Calculated properties

## hexagonal NScSnTi (P-6m2, no. 187)
PBEsol results
single-crystal elastic constant C33: 264.2 GPa
single-crystal elastic constant C44: 91.36 GPa
polycrystalline Poisson's ratio ν (Hill average): 0.234
polycrystalline longitudinal elastic wave velocity v_l: 6.408 km s⁻¹
transverse wave speed c_T in a polycrystalline solid: 3.774 km s⁻¹
θ_D from elastic constants: 502.9 K

## tetragonal Ag2CuPd (I4/mmm, no. 139)
HSE06 results
single-crystal elastic constant C33: 140.3 GPa
single-crystal elastic constant C44: 55.22 GPa
polycrystalline Poisson's ratio ν (Hill average): 0.365
polycrystalline longitudinal elastic wave velocity v_l: 3.941 km s⁻¹
transverse wave speed c_T in a polycrystalline solid: 1.819 km s⁻¹
θ_D from elastic constants: 244.1 K

## hexagonal InZr2 (P63/mmc, no. 194)
PBEsol results
single-crystal elastic constant C33: 210.8 GPa
single-crystal elastic constant C44: 47.24 GPa
ħω_p (directional average): 3.850 eV
in-plane Drude plasma frequency: 2.930 eV
free-carrier plasma energy in the c direction: 5.224 eV
⟨ρλ⟩ (orientational average): 11.57 10⁻¹⁶ Ω m²

## tetragonal Mo4Nb3Ta (P4/mmm, no. 123)
PBEsol results
single-crystal elastic constant C33: 413.9 GPa
single-crystal elastic constant C44: 66.38 GPa
polycrystalline Poisson's ratio ν (Hill average): 0.334
polycrystalline longitudinal elastic wave velocity v_l: 5.738 km s⁻¹
transverse wave speed c_T in a polycrystalline solid: 2.863 km s⁻¹
θ_D from elastic constants: 377.2 K

## trigonal S5SeTaZr2 (P3m1, no. 156)
rVV10 results
single-crystal elastic constant C33: 45.14 GPa
single-crystal elastic constant C44: 7.39 GPa
polycrystalline Poisson's ratio ν (Hill average): 0.293

## tetragonal Be2Mg2STe3 (P-4m2, no. 115)
PBEsol results
single-crystal elastic constant C33: 83.42 GPa
single-crystal elastic constant C44: 14.43 GPa
polycrystalline Poisson's ratio ν (Hill average): 0.345
polycrystalline longitudinal elastic wave velocity v_l: 4.311 km s⁻¹
transverse wave speed c_T in a polycrystalline solid: 2.095 km s⁻¹
θ_D from elastic constants: 240.3 K

## tetragonal CTiY (P4/nmm, no. 129)
PBEsol results
single-crystal elastic constant C33: 180.2 GPa
single-crystal elastic constant C44: 70.35 GPa
polycrystalline Poisson's ratio ν (Hill average): 0.249
polycrystalline longitudinal elastic wave velocity v_l: 6.496 km s⁻¹
transverse wave speed c_T in a polycrystalline solid: 3.756 km s⁻¹
θ_D from elastic constants: 481.4 K

## trigonal Cs3Na2RbSb2 (P3m1, no. 156)
SG4 results
single-crystal elastic constant C33: 15.54 GPa
single-crystal elastic constant C44: 7.81 GPa
polycrystalline Poisson's ratio ν (Hill average): 0.232
polycrystalline longitudinal elastic wave velocity v_l: 2.438 km s⁻¹
transverse wave speed c_T in a polycrystalline solid: 1.441 km s⁻¹
θ_D from elastic constants: 135.2 K

## tetragonal Ga2Pt3Zn (P4/mmm, no. 123)
PBEsol results
single-crystal elastic constant C33: 358.0 GPa
single-crystal elastic constant C44: 32.81 GPa
polycrystalline Poisson's ratio ν (Hill average): 0.440

## hexagonal CoRhTa (P63/mmc, no. 194)
HSE06 results
single-crystal elastic constant C33: 467.0 GPa
single-crystal elastic constant C44: 72.63 GPa
polycrystalline Poisson's ratio ν (Hill average): 0.334
polycrystalline longitudinal elastic wave velocity v_l: 5.450 km s⁻¹
transverse wave speed c_T in a polycrystalline solid: 2.719 km s⁻¹
θ_D from elastic constants: 381.6 K

## trigonal C2Sc3Se2Y (P3m1, no. 156)
PBEsol results
single-crystal elastic constant C33: 240.4 GPa
single-crystal elastic constant C44: 87.67 GPa
polycrystalline Poisson's ratio ν (Hill average): 0.220
polycrystalline longitudinal elastic wave velocity v_l: 6.729 km s⁻¹
transverse wave speed c_T in a polycrystalline solid: 4.030 km s⁻¹
θ_D from elastic constants: 518.4 K

## Sc4AuAg3 (P4/mmm)
PBEsol results
single-crystal elastic constant C33: 129.6 GPa
single-crystal elastic constant C44: 50.44 GPa
polycrystalline Poisson's ratio ν (Hill average): 0.330
polycrystalline longitudinal elastic wave velocity v_l: 4.425 km s⁻¹
transverse wave speed c_T in a polycrystalline solid: 2.230 km s⁻¹
θ_D from elastic constants: 277.9 K